Simulation summary

With DFT-r2SCAN, we obtain for Nd₈SiO₄(AsO₄)₇ (I222) a volumetric mass density of 5.38 g/cm3 and an E_compound − E_competing phases of 31 meV atom⁻¹. Calculations on Ac₂FeAlO₆ (Fm3̄m) with r2SCAN+U yield a formation energy of -3.26 eV/atom. Calculations on TaAu2 (P6222) with DFT-PBEsol yield a magnetic moment per atom of 0.00 μ_B/atom. Calculations on CaC₂S₂O₆F₆ (R3̄) with DFT-HSE06 yield a calculated Eg^dir of 8.72 eV. With r2SCAN+U, we obtain for Ba2YFeO5 (P21/c) a magnetic moment per atom of 0.00 μ_B/atom. Calculations on Cu2InAlTe4 (I-4) with r2SCAN+rVV10 yield a magnetic moment per atom of 0.00 μ_B/atom. With r2SCAN+rVV10, we obtain for Va(Te)⁰ in ordered Mg₄.₅Zn₁.₅As₂Te₃ (P3m1) a total magnetic moment difference (cell with one vacancy minus perfect cell) of 0.00 Bohr magnetons. With HSE06+D3, we obtain for Zn(HF)F₂·H₂O (Cmc2₁) a volume per atom of 9.5 Å^3/atom. Calculations on IrSiP (Pmn21) with DFT-r2SCAN yield a formation energy of -0.64 eV/atom. With r2SCAN+rVV10, we obtain for Ag₂CdSnS₄ (I4̄) a magnetic moment per atom of 0.00 μ_B/atom. Calculations on Li₂Mg₃Ge₂Se₈ (P2₁) with DFT-r2SCAN yield a magnetic moment per atom of 0.00 μ_B/atom. Calculations on La₃SiTe₂ (I4/mmm) with r2SCAN+rVV10 yield a G of 31 GPa and a Young's modulus of elasticity of 78 GPa.